Calculated properties

| Crystal | Symmetry | Theory | Calculated band gap [eV] |
|---|---|---|---|
| In4AlP4As | Imm2 | HSE06 | 1.34 |